Computed values

Within PBEsol + Landauer transport, N at the Σ9 (114)[1-10] symmetric tilt grain boundary in fcc Ir (interstitial, 3.19 solute atoms per nm²) (remark: the same calculation in r2SCAN missed its lab check on pure metals' clean boundaries; a lower structure may exist; may not be converged) is found to have a specific resistance added to the clean boundary's of 0.057 fΩ m², a specific resistance of 0.600 fΩ m², a mean electron reflection probability of 55.3 % and a Landauer conductance per area of 0.9227 ×10¹⁵ S/m².

Within r2SCAN meta-GGA, a Cd–Be defect pair (Cd_Ga–Be_i) in wurtzite GaN (charge +1, C1 but nearly Cs symmetry, local vibrational mode: the 6th highest of 7, in a phonon gap) is found to have a share of the mode's kinetic energy (on an N 1.67 Å from the defect's Be) of 0.34, a share of the mode's kinetic energy (on an N 1.68 Å from the defect's Be) of 0.33, a share of the mode's kinetic energy (on the defect's Be) of 0.15, a share of the mode's kinetic energy (on a Ga 2.29 Å from the defect's Be, the higher in share of 2 such) of 0.04 and a share of the mode's kinetic energy (on a Ga 2.29 Å from the defect's Be, the lower in share of 2 such) of 0.04.

Within G0W0@ωB97X-D3(BJ)//ωB97X-D3(BJ), gaseous GeCl3(OAc) (name: (acetato)trichlorogermane) is found to have a binding energy of occupied level 1 (counted from the highest, with levels of like energy grouped) of 11.2 eV, a binding energy of occupied level 2 (counted from the highest, with levels of like energy grouped) of 12.2 eV, a binding energy of occupied level 3 (counted from the highest, with levels of like energy grouped) of 12.3 eV, a binding energy of occupied level 4 (counted from the highest, with levels of like energy grouped) of 12.4 eV, a binding energy of occupied level 5 (counted from the highest, with levels of like energy grouped) of 12.7 eV and a binding energy of occupied level 6 (counted from the highest, with levels of like energy grouped) of 12.8 eV.

Within PBEsol in Quantum ESPRESSO on r2SCAN+rVV10 geometries, t-BaTiO3(001) (space group P4mm) between Co-terminated CoAl(001) electrodes in short circuit (17 cation planes thick, ending in BaO, CsCl-type CoAl strained to fit the film, abrupt single-domain model) (remark: the same calculation in HSE06 missed its lab check; sensitive to spin; carriers spilled into the film in r2SCAN+rVV10, so barriers and fields reflect a pinned band edge, not the interface) is found to have an electron barrier (interface that the polarization points away from) of 0.39 eV, an electron barrier (interface that the polarization points toward) of -0.20 eV, a hole barrier (interface that the polarization points away from) of 1.42 eV and a hole barrier (interface that the polarization points toward) of 2.01 eV.

Within rev-vdW-DF2//r2SCAN+rVV10, the etch reaction NiF2(s) + C2H6(g) → NiF(C2H5)(g) + HF(g) of bulk NiF2 [P42/mnm] (remark: only r2SCAN+rVV10 has a lab check's verdict; another spin state is close in energy) is found to have an overall reaction energy per atom removed of 3.04 eV.

Within HSE06 hybrid DFT, Pd_i migration in ZB GaAs (path: the lowest for long-range travel, charge 0) (remark: an unconfirmed saddle) is found to have a migration barrier of 0.08 eV.

Within HSE06 hybrid DFT, the F-for-O substitution in amorphous In-Ga oxide with 1 In to every 5 Ga (mean over 5 sites with 1 In + 2 Ga around the replaced O) (remark: a learned potential made the glass; not checked against measurements) is found to have a Fermi level, counted upwards from the conduction band minimum, at which the ion takes two electrons and parts into a neutral O vacancy and a distant ion (charge +1) of 0.36 eV.

InAs (F-43m) with Zr on 3.12% of the In sites (5.6×10²⁰ cm⁻³) (periodic array of neutral dopants, at the undoped r2SCAN+rVV10 lattice, site symmetry 222, no spin-orbit coupling) was studied in r2SCAN meta-GGA (remark: not checked against measurements; another form is close in energy, and other methods may prefer it; dopant states pin the Fermi level, so the carrier count is an estimate), where its band velocity relative to the undoped band's (corrected for the array's band folding, conduction band, at the level that one electron per dopant would reach) equals 0.85, its spectral weight kept by the unfolded band (conduction band, at the level that one electron per dopant would reach) equals 78 %, its share of the band on Zr (conduction band, at the level that one electron per dopant would reach) equals 5.4 % and its share of the band on the replaced atom before doping (conduction band, at the level that one electron per dopant would reach) equals 2.0 %.

Within DD-PBE0 + transition-state theory with r2SCAN prefactors, H_i in a-In-Ga-Zn-O (In:Ga:Zn = 1:2:1) (mean over sites) (remark: a learned potential made the glass; not checked against measurements; in r2SCAN it would probably ionise first at some sites) is found to have a log10 of the lowest-barrier hop's rate per second (charge -1, H moves among the metals, at 100 °C) of 1.5.

Within harmonic transition-state theory on rev-vdW-DF2, the elementary step SiHCl3* → SiCl3* + H* on the Cl-precovered (7.6 per nm²) Si-terminated IrSi(011) surface, axes b < a < c (1.57 nm² cell) (remark: this method missed its lab check on clean surfaces' barriers; the layer rearranges into a higher form than its reference, and a lower one may exist; may be too fast, as any rise to the separated fragments isn't counted) is found to have a log10 of the forward rate constant in s⁻¹ (200 °C) of -1.0, a log10 of the forward rate constant in s⁻¹ (300 °C) of 1.1, a log10 of the forward rate constant in s⁻¹ (400 °C) of 2.6 and a log10 of the reaction probability per collision from the gas (300 °C, if the layer doesn't block it) of -12.5.

Within harmonic transition-state theory on r2SCAN+rVV10//rev-vdW-DF2, the reaction Mo(C6H6)2* → Mo(cyclo[CCHCHCHCHCH])(C6H6)* + H* on Mo(321) precovered with 1.2 C6H6 per nm² (1.67 nm² cell) (remark: the same calculation in rev-vdW-DF2 missed its lab check on clean surfaces' barriers; an adsorbate's ring lies on the surface, and has nearly left its metal; DFT didn't follow the whole path; may be too fast, as any rise to the separated fragments isn't counted) is found to have a log10 of the forward rate constant in s⁻¹ (200 °C) of 10.8, a log10 of the forward rate constant in s⁻¹ (300 °C) of 11.1 and a log10 of the forward rate constant in s⁻¹ (400 °C) of 11.4.

Within HSE06 hybrid DFT, a Hf atom (bonded to 5 O at 1.89 to 2.25 Å and 1 H at 2.01 Å; bonded to the added H; 1.2 Å into the monoclinic HfO2 from the interface) at interstitial H (charge -1; 0.4 Å into the monoclinic HfO2 from the interface) in a stack of m-HfO2(001)/a-SiO2 heterostructure (remark: one small model of the interface) is found to have an intrinsic-atomic-orbital (IAO) charge of Hf (ground state) of 1.52 e.

Within HSE06 on r2SCAN geometries, an O atom (bonded to 3 In; 2.64 Å from the defect) at interstitial H (charge +1; as a hydroxyl; nearest metals Ga at 2.5 Å, In at 2.6 Å, In at 2.9 Å, In at 3.0 Å and In at 3.1 Å) in amorphous In-Ga-O with In:Ga = 3:1 (remark: such values missed their lab check; a learned potential made the glass) is found to have a quadrupole coupling C_Q of ¹⁷O of 6.70 MHz.

Within LAK on r2SCAN geometries, a Ga atom (neighbours O at 1.78, 1.85, 1.89 and 1.89 Å; nearest metal In at 3.09 Å; 2.41 Å from the defect) at an O vacancy (charge +1; the missing O was bonded to 1 In and 2 Ga; nearest metals In at 1.4 Å, Ga at 2.0 Å, Ga at 2.4 Å, In at 3.3 Å and Zn at 3.5 Å) in amorphous In-Ga-Zn-O (In:Ga:Zn = 2:3:1) (remark: a learned potential made the glass; this form is never the stable one in HSE06) is found to have a net s spin on the atom (in its PAW sphere) of -0.001 electrons, a net p spin on the atom (in its PAW sphere) of -0.002 electrons and a net d spin on the atom (in its PAW sphere) of 0.000 electrons.

An O atom (bonded to 1 In and 2 Ga; 3.18 Å from the defect) at an O vacancy holding one H (charge +1; as H on metal; the missing O was bonded to 1 In and 2 Ga; nearest metals Ga at 1.9 Å, Ga at 2.2 Å, In at 2.8 Å, In at 3.4 Å and In at 3.5 Å) in amorphous In-Ga-Zn-O (In:Ga:Zn = 3:1:1) was studied in LAK on r2SCAN geometries (remark: such values missed their lab check; a learned potential made the glass), where its quadrupole coupling C_Q of ¹⁷O equals 5.33 MHz.

F bound to the N vacancy in trigonal Nb2N [P-31m] (the lowest of the inequivalent N sites, F next to 6 Nb) was studied in r2SCAN meta-GGA, where its shortest F-Nb distance equals 2.30 Å and its distance of F from the nearest ideal N site (a vacated one) equals 0.00 Å.

The band of the O-H stretch of hydrogen-bonded OH bonded to Si (the 2nd highest in wavenumber of 3 such; one mode per cell) at the reacting site after the step O-H* + Si(nPr)(OMe)3 → O-Si(OMe)3* + C3H8 on α-cristobalite SiO2(101) with 4.9 single silanols per nm² (1.6 nm² cell) was studied in r2SCAN+rVV10 (remark: not checked against measurements; the product may have lower forms), where its infrared intensity (per cell, field normal to the surface) equals 120 km/mol.

Within PBEsol ΔSCF on HSE06+D3(BJ) geometries, a Hf atom (bonded to 6 O at 1.94 to 2.55 Å; 1.9 Å from the defect's centre; 2.4 Å into the amorphous HfO2 from the interface) at an O vacancy (charge 0; 4.2 Å into the amorphous HfO2 from the interface) in a stack of amorphous HfO2 on monolayer WSe2 (remark: atoms' shifts narrowly missed their lab check; one small model of the interface; the frozen core made Hf's shifts 21% too large in test molecules) is found to have a core-level Hf 4f binding-energy shift (relative to the same atom without the defect) of -0.42 eV, an initial-state part of the Hf 4f shift (relative to the same atom without the defect) of -0.04 eV and a final-state (screening) part of the Hf 4f shift (relative to the same atom without the defect) of -0.38 eV.

Within HISS, the C_3≡C• centre near the SiO2/diamond(111) interface (0.9 Å into the diamond from interface 1, Fermi level at the VBM of diamond, against H2 molecules) (remark: one site in one model; not checked against measurements) is found to have a formation energy from the H-passivated site (charge +1) of 2.13 eV, a formation energy from the H-passivated site (charge 0) of 2.27 eV and a formation energy from the H-passivated site (charge -1) of 6.03 eV.

Within TASK, oxygen interstitial close to the amorphous HfO2/amorphous In3GaZn2O8 interface (4.3 Å into the amorphous In3GaZn2O8 from interface 2, bonded to 1 In + 2 O at charge +2, bonded to 3 In + 1 Zn at charge -2) (remark: one site in one model; the glass itself may hold the carrier; includes a wider rearrangement of the stack; not converged with the cell's size; the same calculation in HSE06 missed its lab check) is found to have a transition level above valence band of amorphous In3GaZn2O8 (0/-2) of 0.37 eV.

An In atom (neighbours O at 2.09, 2.09, 2.11, 2.20 and 2.26 Å; nearest metal Zn at 3.21 Å; 4.7 Å from the defect) at an O vacancy holding one H (charge 0; as H on metal; the missing O was bonded to 3 In; nearest metals In at 2.0 Å, In at 2.3 Å, Zn at 2.8 Å, In at 2.8 Å and Zn at 3.2 Å) in amorphous In-Zn oxide (In:Zn = 1:1) was studied in LAK on r2SCAN geometries (remark: not checked against measurements; a learned potential made the glass; it may ionize in a larger cell; the isotropic part lacks core polarization; this form is never the stable one in HSE06), where its isotropic ¹¹⁵In hyperfine coupling equals 62.1 MHz, its principal ¹¹⁵In hyperfine value (smallest in size) equals 60.1 MHz, its principal ¹¹⁵In hyperfine value (middle in size) equals 60.2 MHz and its principal ¹¹⁵In hyperfine value (largest in size) equals 65.9 MHz.

Within HSE06 hybrid DFT, the Si-Si + 2Cl complex at a regular bond near the nitrided SiO2/Si(001) interface (1.2 Å into the Si from interface 1) (remark: one site in one model; shallow levels aren't counted; the passivant doesn't stay bonded at the defect; the defect moves or rebonds away from this site) is found to have a stable charge with the Fermi level at the VBM of Si of 0.00 e and a stable charge with the Fermi level at the CBM of Si of -2 e.

hydrolytic cleavage of the tin–oxygen bond of the SnO2 model compound SnF3-OSn(OH)3 by H2O in an aqueous medium (3 further explicit waters, in pure water, hydrolysis) was studied in LC-ωPBE-D3(BJ)/SMD//B3LYP-D4 (remark: this method missed its lab check; includes the metal's uptake of water; the metal may hold too few waters; forms with a further bridge, which can be much lower, were left out), where its Gibbs energy of the reactant complex relative to the separated reactants (25 °C) equals -169.8 kJ/mol, its Gibbs energy of the transition state relative to the separated reactants (Sn-O breaks, 25 °C) equals -101.5 kJ/mol and its Gibbs energy of the product complex relative to the separated reactants (25 °C) equals -139.9 kJ/mol.

Within DD-RSH-CAM, Pd on La's site in rhombohedral LaAlO3 [R-3c] is found to have a distance from the Pd atom to its nearest neighbour, O (charge +1) of 1.85 Å, a displacement of the Pd atom from the lattice site (charge +1) of 1.00 Å, a distance from the Pd atom to its nearest neighbour, O (charge 0) of 2.03 Å, a displacement of the Pd atom from the lattice site (charge 0) of 0.92 Å, a distance from the Pd atom to its nearest neighbour, O (charge -1) of 2.15 Å and a displacement of the Pd atom from the lattice site (charge -1) of 0.75 Å.

A Ge–Cu defect pair (Ge_Si–Cu_i) in diamond cubic Si [Fd-3m] (charge 0, spin 1/2, about C2v symmetry, nucleus: Cu with 9 Si at 2.42 to 2.76 Å and 1 Ge at 2.79 Å, part of the defect and with the most spin) was studied in HSE06 hybrid DFT (remark: transition-metal guests' couplings missed their lab check; probably depends on the cell's size), where its isotropic ⁶³Cu hyperfine coupling a equals 1417 MHz and its axial ⁶³Cu hyperfine coupling b (A∥ = a + 2b) equals -0.33 MHz.

Within r2SCAN+rVV10, Sr on Hf's site in 1T-HfS2 [P-3m1] is found to have a Bader charge of the Sr atom (defect charge +2) of 1.61 e, a Bader charge of the Sr atom (defect charge 0) of 1.53 e and a Bader charge of the Sr atom (defect charge -2) of 1.42 e.

Al on Ge's site next to Hf on Ge's site in α-quartz GeO2 [P3121] (charge 0, spin 1/2, about C1 symmetry, nucleus: O with 1 Ge at 1.74 Å and 1 Al at 1.75 Å, 2.46 Å from the atom with the most spin) was studied in r2SCAN on HSE06 geometries (remark: HSE06, which gave the structure, may spread the hole too far; in a test radical the isotropic part was over 25% off the all-electron value), where its isotropic ¹⁷O hyperfine coupling a equals -41.3 MHz and its axial ¹⁷O hyperfine coupling b (A∥ = a + 2b) equals -46.5 MHz.

niobium interstitial in amorphous NbN (relaxed from the largest voids, mean over sites) was studied in PBEsol on r2SCAN geometries (remark: the same calculation in r2SCAN missed its lab check; a learned potential made the glass; the glass settled further at some sites; other atoms move most in some hops; single hops understate the barrier to diffusion), where its barrier of the easiest single hop equals 2.10 eV.

Within r2SCAN meta-GGA, Sc on Y's site in cubic Y2O3 [Ia-3] (in its lowest form at each charge) (remark: not checked against measurements) is found to have a relaxation volume (charge -1, Fermi level at the valence band top) of -4.6 Å³ and a relaxation volume (charge -1, Fermi level at the conduction band bottom) of -9.0 Å³.

Within r2SCAN meta-GGA, a Cr dopant on a Mg site in cubic MgO [Fm-3m] (net spin 3 μB at charge +1 and 4 μB at charge 0) (remark: such barriers missed their lab check, and real ones can be far lower) is found to have a Marcus capture barrier (electron capture at charge +1) of 0.00 eV, a classical capture barrier from the configuration-coordinate curves (hole capture at charge 0) of 1.26 eV and a Marcus capture barrier (hole capture at charge 0) of 0.99 eV.

W–N bond breaking by HF2⁻(aq) in the WO2(OH)-NHWO2OH cluster model of an oxidized W nitride surface (3 further explicit waters, etchant at 1 mol/L, a path on which the metal first binds the new group) was studied in ωB97M-V/SMD//B3LYP-D4 (remark: this method missed its lab check; includes the metal's uptake of water; the metal may hold too few waters; forms with a further bridge, which can be much lower, were left out), where its electronic energy of the reactant complex relative to the separated reactants equals -144.5 kJ/mol, its electronic energy of the first transition state relative to the separated reactants (W-F forms and H transfer) equals -127.9 kJ/mol, its electronic energy of the intermediate relative to the separated reactants (with the bond whole and a new group other than water on the metal) equals -190.4 kJ/mol, its electronic energy of the second transition state relative to the separated reactants (W-N breaks) equals -142.4 kJ/mol and its electronic energy of the product complex relative to the separated reactants equals -259.1 kJ/mol.

the reaction 13 Al(CH3CH(CH2)CH3)3(g) + 2 IrF6(g) → Ir2Al9(s) + 4 AlF3(g) + 39 CH3C(CH2)CH3(g) + 39/2 H2(g) was studied in RPBE//rev-vdW-DF2 (remark: this method missed its lab check, putting depositions too far uphill), where its electronic reaction energy equals -13.70 eV, its reaction free energy with each gas at 1 bar (200 °C) equals -52.82 eV, its reaction free energy with each gas at 1 bar (300 °C) equals -59.78 eV and its reaction free energy with each gas at 1 bar (400 °C) equals -66.76 eV.